Computed values

According to r2SCAN on HSE06 geometries, Mn_i in zinc-blende SiGe (chemically ordered alloy, defect charge +2, total spin 5/2, approximate point group T_d) has a total spin-up minus spin-down population of the Ge atoms of 0.56 electrons, a total spin-up minus spin-down population of the Mn atoms of 3.98 electrons and a total spin-up minus spin-down population of the Si atoms of 0.46 electrons.